| Compound | Space group | System | Method | Remark | Result |
|---|---|---|---|---|---|
| Mo | Im-3m | free-standing 0.67 nm thick (110) film, 3 atomic layers, with 7.1 H atoms/nm² adsorbed in an ordered layer on the top face, 300 K, current along [1-1-1] | r2SCAN | not checked against measurements | G$_{ball}$/W (ΔE$_{F}$ = -0.2 eV) 11.1 G₀/nm; G$_{ball}$/W (ΔE$_{F}$ = -0.1 eV) 10.4 G₀/nm; G$_{ball}$/W (ΔE$_{F}$ = +0.1 eV) 12.1 G₀/nm; G$_{ball}$/W (ΔE$_{F}$ = +0.2 eV) 12.4 G₀/nm |
| alpha-Al2O3 | R-3c | Hf on Al's site, neutral, 1 unpaired electron, 1e20 defects/cm³, averaged over directions | PBEsol (partly with r²SCAN force constants) + T-matrix and Boltzmann transport | the same calculation in r2SCAN missed its lab check; leaves out scattering by the defect's spin or reorientation; may not be converged in the phonon mesh; the force constants are rough; sensitive to a small gap between the defect's levels | phonon thermal conductivity at 200 K 38.3 W/m-K; phonon thermal conductivity at 400 K 19.1 W/m-K; phonon thermal conductivity at 600 K 13.2 W/m-K |
| YIr$_{3}$B$_{2}$ (yttrium iridium boride) | P6/mmm | at the r2SCAN equilibrium geometry | r²SCAN + Boltzmann transport with a constant mean free path | not checked against measurements | [ρ(B) − ρ(0)]/ρ(0) (orbital, B ⊥ J, mean of three axes, Bλ = 100 T nm) 1.7 %; [ρ(B) − ρ(0)]/ρ(0) (orbital, B ⊥ J, mean of three axes, Bλ = 1000 T nm) 45 %; relative resistivity change from orbital motion in a longitudinal magnetic field, averaged over three axes at Bℓ = 100 T nm 0.76 %; relative resistivity change from orbital motion in a longitudinal magnetic field, averaged over three axes at Bℓ = 1000 T nm 12 % |
| α-GaN | - | silicon substituting for gallium neighboring an interstitial hydrogen atom, charge 0, Cs symmetry, local vibrational mode: the 2nd highest of 11 | r2SCAN | - | ν$_{harm}$ 1468 cm⁻¹; harmonic vibrational frequency of the deuterated defect (H → D) 1066 cm⁻¹ |
| Sc-substituted R3m InGaZnO$_{4}$ (In-site fraction 6.25%, dopant density 7.7×10²⁰ cm⁻³) | - | layered Ga/Zn ordering, periodically repeated neutral impurities, r2SCAN lattice of the pure host crystal, spin-orbit coupling not included | LAK on r²SCAN geometries | not checked against measurements | root-mean-square matrix element for electron scattering by dopants, multiplied by the cell volume, at wavevector transfer 0.60 Å⁻¹ and 1.09 eV from the band edge 54 eV Å³ |
| NiSi$_{2}$ thermal ALD (Ni(Me-amd)2/purge/SiH$_{4}$/purge) on the Si-terminated (111) surface of NiSi$_{2}$ | - | doses: 10 Pa for 2 s then 100 Pa for 10 s, with 5 s purges, Me-amd: N,N'-dimethylacetamidinate | a mean-field microkinetic model on RPBE//rev-vdW-DF2 (worse than guessing on published processes) | this model missed its lab check; growth from the precursor alone may be false; the precursor already loosens a ligand as it lands; the model has no sink for the precursor's carbon, so any that stays limits growth; saturation is unsure, as dense layers rebuild the surface; no growth of NiSi2, with solid Si3N4 favoured; that may be false, as this functional puts deposition too far uphill | net Ni atom uptake per ALD cycle at 100 °C 0.00 atoms/nm²; net Si atom uptake per ALD cycle at 100 °C 0.00 atoms/nm² |
| a free-standing (110) film of 3 cation layers cut from non-polar orthorhombic (Pbcn) Hf0.5Zr0.5O2 | - | indexed on a 5.0 × 5.7 × 5.2 Å cell, Hf and Zr in alternate planes, bare | HSE06 on r²SCAN+rVV10 geometries | not checked against measurements; the k-mesh can miss a band edge | ionisation energy (mean of both faces) 7.41 eV; electron affinity E$_{vac}$ − E$_{C}$ (avg. of both sides) 1.72 eV; theoretical energy gap (counting any surface states) 5.69 eV |
| bare Ru(0001) surface | - | reaction [C6H13S]* + Ru(tmm)(CO)3 → [C6H13S]Ru(tmm)(CO)2* + CO (Ru(tmm)(CO)3 = tricarbonyl(trimethylenemethane)ruthenium) at a full inhibitor layer of hexanethiol (bound by HexSH → C6H13S* + ½ H2; 5.7 per nm²), surface cell area 1.57 nm², p = 10 Pa | transition-state theory on r²SCAN+rVV10 | not checked against measurements; a spectator ligand has slipped on or left its metal; with estimated vibrations | Arrhenius-form activation energy for release of the gaseous product from the surface at 250 °C 1.55 eV; log10 of the pre-exponential of the product desorption step in s⁻¹ at 250 °C 14.6; log10 k$_{des}$ (k$_{des}$ in s⁻¹) for the gaseous product at 250 °C -0.3 |
| intermetallic Al$_{3}$Sc | Pm-3m | interstitial chlorine atom | PBEsol | not checked against measurements; a host atom left its site as it relaxed; may not be converged with the cell's size | formation energy relative to the most stable Cl site in the extreme Al-rich limit, where a native defect has zero formation energy 2.83 eV; formation energy relative to the most stable Cl site in the extreme Sc-rich limit, where a native defect has zero formation energy 2.59 eV; E$_{f}$ − E$_{f}$,min for Cl sites at mid-range chemical potentials 2.16 eV |
| intermetallic LuTl$_{3}$ | Pm-3m | at the r2SCAN equilibrium geometry | HSE06 | - | resistivity–mean free path product, constant-λ approximation 10.6 ×10⁻¹⁶ Ω m² |
| MoSi$_{2}$ (molybdenum silicide) | I4/mmm | off-center substitutional B at the Mo site | RPBE + defect scattering theory | not checked against measurements; only the initial slope, as a whole at.% may add far less | orientationally averaged specific residual resistivity (dilute limit) 139 μΩ cm per at.% |
| gaseous ZrHF | - | name: fluorohydridozirconium | ωB97M-V//ωB97X-D3(BJ) | - | 2S+1 (ground state) 3 |